An In atom (bonded to 5 O; 2.94 Å from the defect) at interstitial H (charge +1; as a hydroxyl; nearest metals In at 2.7 Å, In at 2.7 Å, In at 2.9 Å, Ga at 2.9 Å and In at 3.0 Å) in amorphous ternary oxide containing indium and gallium in a mole ratio of 1 to 1 was studied in DFT-r2SCAN (remark: not checked against measurements; a learned potential made the glass; without the cell's charged background, about 0.2 eV higher per unit of positive charge; with the core hole its sign may differ), where its initial-state In 1s binding-energy shift (relative to its element's mean in the defect-free film) equals 0.09 eV and its initial-state In 1s binding-energy shift (relative to the same atom without the defect) equals 0.01 eV.

An In atom (bonded to 5 O; 2.94 Å from the defect) at interstitial H (charge +1; as a hydroxyl; nearest metals In at 2.6 Å, In at 2.7 Å, In at 2.8 Å, In at 2.9 Å and In at 3.1 Å) in amorphous In2O3 was studied in DFT-r2SCAN (remark: not checked against measurements; a learned potential made the glass; without the cell's charged background, about 0.2 eV higher per unit of positive charge; with the core hole its sign may differ), where its initial-state In 1s binding-energy shift (relative to its element's mean in the defect-free film) equals 0.09 eV and its initial-state In 1s binding-energy shift (relative to the same atom without the defect) equals 0.13 eV.

Within DFT-r2SCAN, an In atom (bonded to 5 O; 2.80 Å from the defect) at interstitial H (charge -1; as H on metal; nearest metals In at 2.0 Å, In at 2.0 Å, In at 2.8 Å, In at 2.9 Å and In at 3.0 Å) in In-Ga-Zn oxide (amorphous, 3:1:1 metal atomic ratio) (remark: not checked against measurements; a learned potential made the glass; usually not the lowest form at this charge; includes a lasting rearrangement of the glass; without the cell's charged background, about 0.2 eV higher per unit of positive charge; with the core hole its sign may differ) is found to have an initial-state In 1s binding-energy shift (relative to its element's mean in the defect-free film) of -0.08 eV and an initial-state In 1s binding-energy shift (relative to the same atom without the defect) of -0.28 eV.

Within DFT-r2SCAN, an In atom (bonded to 5 O; 3.89 Å from the defect) at an O vacancy holding two H (charge +2; as one H on metal and a hydroxyl; the missing O was bonded to 1 In, 1 Ga and 2 Zn; nearest metals In at 1.8 Å, Zn at 2.0 Å, Zn at 2.2 Å, Ga at 2.4 Å and Zn at 3.6 Å) in In-Ga-Zn oxide (amorphous, 2:1:1 metal atomic ratio) (remark: not checked against measurements; a learned potential made the glass; without the cell's charged background, about 0.2 eV higher per unit of positive charge; with the core hole its sign may differ) is found to have an initial-state In 1s binding-energy shift (relative to its element's mean in the defect-free film) of 0.30 eV and an initial-state In 1s binding-energy shift (relative to the same atom without the defect) of 0.20 eV.

An In atom (with a share of the trapped electrons; neighbours O at 2.13, 2.14, 2.14 and 2.32 Å; nearest metal Ga at 2.61 Å; 4.18 Å from the defect) at interstitial H (charge -1; as a hydroxyl; nearest metals Zn at 2.3 Å, Ga at 2.3 Å, Zn at 2.6 Å, Zn at 2.7 Å and In at 2.7 Å) in In-Ga-Zn oxide (amorphous, 4:2:3 metal atomic ratio) was studied in DFT-r2SCAN (remark: not checked against measurements; a learned potential made the glass; metals trap two of the electrons, and in HSE06 such forms are almost never as stable as charge +1; without the cell's charged background, about 0.2 eV higher per unit of positive charge; with the core hole its sign may differ), where its initial-state In 1s binding-energy shift (relative to its element's mean in the defect-free film) equals -0.08 eV and its initial-state In 1s binding-energy shift (relative to the same atom without the defect) equals 0.17 eV.

Within DFT-r2SCAN, an In atom (bonded to 6 O; 3.23 Å from the defect) at an O vacancy holding one H (charge -1; as H on metal; the missing O was bonded to 4 In; nearest metals Ga at 1.7 Å, In at 1.7 Å, In at 1.8 Å, In at 3.2 Å and Zn at 3.6 Å) in amorphous In-Ga-Zn oxide (In:Ga:Zn = 4:1:1) (remark: not checked against measurements; a learned potential made the glass; it may ionize in a larger cell; metals trap two of the electrons, and in HSE06 such forms are almost never as stable as charge +1; without the cell's charged background, about 0.2 eV higher per unit of positive charge; with the core hole its sign may differ) is found to have an initial-state In 1s binding-energy shift (relative to its element's mean in the defect-free film) of -0.01 eV and an initial-state In 1s binding-energy shift (relative to the same atom without the defect) of 0.03 eV.

An In atom (bonded to 5 O; 3.65 Å from the defect) at an O vacancy holding one H (charge -1; as H on metal; the missing O was bonded to 2 In and 1 Zn; nearest metals In at 1.4 Å, In at 2.4 Å, Zn at 2.6 Å, Ga at 3.1 Å and In at 3.7 Å) in low-density amorphous InGaZnO4 (4.75 g/cm³) was studied in DFT-r2SCAN (remark: not checked against measurements; a learned potential made the glass; metals trap two of the electrons, and in HSE06 such forms are almost never as stable as charge +1; without the cell's charged background, about 0.2 eV higher per unit of positive charge; with the core hole its sign may differ), where its initial-state In 1s binding-energy shift (relative to its element's mean in the defect-free film) equals 0.10 eV and its initial-state In 1s binding-energy shift (relative to the same atom without the defect) equals -0.06 eV.

An In atom (bonded to 6 O; 3.86 Å from the defect) at interstitial H (charge +1; as a hydroxyl; nearest metals Zn at 2.3 Å, In at 2.6 Å, In at 2.6 Å, Zn at 2.6 Å and In at 2.9 Å) in amorphous ternary oxide containing indium and zinc in a mole ratio of 2 to 1 was studied in DFT-r2SCAN (remark: not checked against measurements; a learned potential made the glass; without the cell's charged background, about 0.2 eV higher per unit of positive charge; with the core hole its sign may differ), where its initial-state In 1s binding-energy shift (relative to its element's mean in the defect-free film) equals 0.12 eV and its initial-state In 1s binding-energy shift (relative to the same atom without the defect) equals 0.01 eV.

Within DFT-r2SCAN, an In atom (with a share of the trapped electrons; neighbours O at 2.14, 2.16, 2.20 and 2.34 Å; nearest metal In at 3.08 Å; 3.84 Å from the defect) at interstitial H (charge -1; as a hydroxyl; nearest metals In at 2.7 Å, In at 2.8 Å, In at 2.8 Å, In at 2.8 Å and In at 2.9 Å) in amorphous ternary oxide containing indium and zinc in a mole ratio of 5 to 1 (remark: not checked against measurements; a learned potential made the glass; metals trap two of the electrons, and in HSE06 such forms are almost never as stable as charge +1; includes a lasting rearrangement of the glass; without the cell's charged background, about 0.2 eV higher per unit of positive charge; with the core hole its sign may differ) is found to have an initial-state In 1s binding-energy shift (relative to its element's mean in the defect-free film) of 0.48 eV and an initial-state In 1s binding-energy shift (relative to the same atom without the defect) of 0.28 eV.

Within DFT-r2SCAN, an In atom (neighbours O at 2.06, 2.07, 2.14, 2.15, 2.37 and 2.45 Å; nearest metal Ga at 2.97 Å) in In-Ga-Zn oxide (amorphous, 2:2:1 metal atomic ratio) (defect-free, melt-quenched sample 6) (remark: not checked against measurements; a learned potential made the glass) is found to have an initial-state In 1s binding-energy shift (relative to its element's mean in the defect-free film) of -0.10 eV.

Within DFT-r2SCAN, an In atom (bonded to 6 O; 2.64 Å from the defect) at interstitial H (charge +1; as a hydroxyl; nearest metals Zn at 2.5 Å, Zn at 2.6 Å, In at 2.6 Å, In at 2.6 Å and Zn at 2.8 Å) in amorphous ternary oxide containing indium and zinc in a mole ratio of 1 to 2 (remark: not checked against measurements; a learned potential made the glass; without the cell's charged background, about 0.2 eV higher per unit of positive charge; with the core hole its sign may differ) is found to have an initial-state In 1s binding-energy shift (relative to its element's mean in the defect-free film) of 0.06 eV and an initial-state In 1s binding-energy shift (relative to the same atom without the defect) of 0.20 eV.

An In atom (neighbours O at 2.11, 2.13, 2.15 and 2.25 Å; H at 1.85 Å; nearest metal Ga at 3.20 Å; 1.65 Å from the defect) at an O vacancy holding one H (charge -1; as H on metal; the missing O was bonded to 4 In; nearest metals In at 1.7 Å, In at 2.2 Å, In at 2.3 Å, In at 2.6 Å and In at 3.7 Å) in In-Ga-Zn oxide (amorphous, 5:1:6 metal atomic ratio) was studied in DFT-r2SCAN (remark: not checked against measurements; a learned potential made the glass; it may ionize in a larger cell; metals trap two of the electrons, and in HSE06 such forms are almost never as stable as charge +1; without the cell's charged background, about 0.2 eV higher per unit of positive charge; with the core hole its sign may differ), where its initial-state In 1s binding-energy shift (relative to its element's mean in the defect-free film) equals 0.35 eV and its initial-state In 1s binding-energy shift (relative to the same atom without the defect) equals 0.33 eV.

An In atom (bonded to 5 O; to 6 O without the defect; 2.46 Å from the defect) at interstitial H (charge -1; as H on metal; nearest metals In at 1.9 Å, In at 2.2 Å, In at 2.5 Å, In at 3.4 Å and In at 3.6 Å) in In-Ga-Zn oxide (amorphous, 10:1:1 metal atomic ratio) was studied in DFT-r2SCAN (remark: not checked against measurements; a learned potential made the glass; usually not the lowest form at this charge; includes a lasting rearrangement of the glass; without the cell's charged background, about 0.2 eV higher per unit of positive charge; with the core hole its sign may differ), where its initial-state In 1s binding-energy shift (relative to its element's mean in the defect-free film) equals 0.05 eV and its initial-state In 1s binding-energy shift (relative to the same atom without the defect) equals 0.48 eV.

An In atom (bonded to 5 O; to 6 O without the defect; 2.82 Å from the defect) at an O vacancy (charge +2; the missing O was bonded to 1 In and 2 Ga; nearest metals Ga at 1.7 Å, Ga at 2.1 Å, In at 2.8 Å, Zn at 3.0 Å and Ga at 3.4 Å) in amorphous In-Ga-Zn oxide (In:Ga:Zn = 1:4:1) was studied in DFT-r2SCAN (remark: not checked against measurements; a learned potential made the glass; without the cell's charged background, about 0.2 eV higher per unit of positive charge; with the core hole its sign may differ), where its initial-state In 1s binding-energy shift (relative to its element's mean in the defect-free film) equals -0.14 eV and its initial-state In 1s binding-energy shift (relative to the same atom without the defect) equals -0.26 eV.

An In atom (bonded to 6 O; 2.54 Å from the defect) at interstitial H (charge -1; as H on metal; nearest metals Zn at 1.7 Å, Zn at 1.9 Å, In at 2.5 Å, Zn at 2.6 Å and Zn at 2.7 Å) in amorphous ternary oxide containing indium and zinc in a mole ratio of 1 to 5 was studied in DFT-r2SCAN (remark: not checked against measurements; a learned potential made the glass; usually not the lowest form at this charge; without the cell's charged background, about 0.2 eV higher per unit of positive charge; with the core hole its sign may differ), where its initial-state In 1s binding-energy shift (relative to its element's mean in the defect-free film) equals -0.12 eV and its initial-state In 1s binding-energy shift (relative to the same atom without the defect) equals 0.29 eV.

Within DFT-r2SCAN, an In atom (bonded to 5 O; to 6 O without the defect; 2.75 Å from the defect) at interstitial H (charge -1; as a hydroxyl; nearest metals Zn at 2.7 Å, In at 2.7 Å, In at 2.8 Å, Zn at 2.8 Å and In at 3.0 Å) in amorphous ternary oxide containing indium and zinc in a mole ratio of 1 to 1 (remark: not checked against measurements; a learned potential made the glass; it may ionize in a larger cell; metals trap two of the electrons, and in HSE06 such forms are almost never as stable as charge +1; includes a lasting rearrangement of the glass; without the cell's charged background, about 0.2 eV higher per unit of positive charge; with the core hole its sign may differ) is found to have an initial-state In 1s binding-energy shift (relative to its element's mean in the defect-free film) of 0.64 eV and an initial-state In 1s binding-energy shift (relative to the same atom without the defect) of 0.56 eV.

Within DFT-r2SCAN, an In atom (bonded to 5 O; to 6 O without the defect; 2.19 Å from the defect) at an O vacancy (charge +2; the missing O was bonded to 2 In and 1 Zn; nearest metals Zn at 2.1 Å, In at 2.2 Å, In at 2.3 Å, In at 3.3 Å and Zn at 3.5 Å) in amorphous In-Ga-Zn oxide (In:Ga:Zn = 2:1:3) (remark: not checked against measurements; a learned potential made the glass; without the cell's charged background, about 0.2 eV higher per unit of positive charge; with the core hole its sign may differ) is found to have an initial-state In 1s binding-energy shift (relative to its element's mean in the defect-free film) of 0.67 eV and an initial-state In 1s binding-energy shift (relative to the same atom without the defect) of 0.81 eV.

An In atom (bonded to 5 O; to 6 O without the defect; 2.29 Å from the defect) at an O vacancy holding one H (charge +1; as H on metal; the missing O was bonded to 3 In; nearest metals In at 2.0 Å, In at 2.3 Å, In at 2.5 Å, Zn at 3.6 Å and In at 3.7 Å) in amorphous In-Ga-Zn oxide (In:Ga:Zn = 3:1:2) was studied in DFT-r2SCAN (remark: not checked against measurements; a learned potential made the glass; without the cell's charged background, about 0.2 eV higher per unit of positive charge; with the core hole its sign may differ), where its initial-state In 1s binding-energy shift (relative to its element's mean in the defect-free film) equals -0.45 eV and its initial-state In 1s binding-energy shift (relative to the same atom without the defect) equals 0.21 eV.

An In atom (bonded to 5 O; 3.54 Å from the defect) at an O vacancy (charge 0; the missing O was bonded to 2 In, 1 Ga and 1 Zn; nearest metals Zn at 1.5 Å, In at 1.9 Å, Ga at 2.5 Å, In at 2.6 Å and Zn at 3.1 Å) in In-Ga-Zn oxide (amorphous, 2:1:2 metal atomic ratio) was studied in DFT-r2SCAN (remark: not checked against measurements; a learned potential made the glass; with the core hole its sign may differ), where its initial-state In 1s binding-energy shift (relative to its element's mean in the defect-free film) equals 0.11 eV and its initial-state In 1s binding-energy shift (relative to the same atom without the defect) equals 0.12 eV.

Within DFT-r2SCAN, an In atom (bonded to 6 O; 3.68 Å from the defect) at an O vacancy holding one H (charge +1; as H on metal; the missing O was bonded to 1 Ga and 2 Zn; nearest metals Ga at 1.8 Å, Zn at 2.0 Å, Zn at 2.3 Å, Zn at 2.9 Å and Zn at 3.2 Å) in In-Ga-Zn oxide (amorphous, 5:1:3 metal atomic ratio) (remark: not checked against measurements; a learned potential made the glass; without the cell's charged background, about 0.2 eV higher per unit of positive charge; with the core hole its sign may differ) is found to have an initial-state In 1s binding-energy shift (relative to its element's mean in the defect-free film) of 0.00 eV and an initial-state In 1s binding-energy shift (relative to the same atom without the defect) of 0.08 eV.

Within DFT-r2SCAN, an In atom (bonded to 5 O; 2.62 Å from the defect) at interstitial H (charge -1; as a hydroxyl; nearest metals In at 2.6 Å, In at 2.6 Å, In at 2.6 Å, In at 2.8 Å and In at 3.1 Å) in amorphous In-Ga oxide (In:Ga = 3:1) (remark: not checked against measurements; a learned potential made the glass; it may ionize in a larger cell; metals trap two of the electrons, and in HSE06 such forms are almost never as stable as charge +1; includes a lasting rearrangement of the glass; without the cell's charged background, about 0.2 eV higher per unit of positive charge; with the core hole its sign may differ) is found to have an initial-state In 1s binding-energy shift (relative to its element's mean in the defect-free film) of -0.03 eV and an initial-state In 1s binding-energy shift (relative to the same atom without the defect) of -0.07 eV.

An In atom (neighbours O at 2.05, 2.09, 2.11, 2.14 and 2.20 Å; nearest metal Zn at 2.95 Å) in amorphous In-Ga-Zn oxide (In:Ga:Zn = 1:1:2) (defect-free, quenched sample 5) was studied in DFT-r2SCAN (remark: not checked against measurements; a learned potential made the glass), where its initial-state In 1s binding-energy shift (relative to its element's mean in the defect-free film) equals -0.05 eV.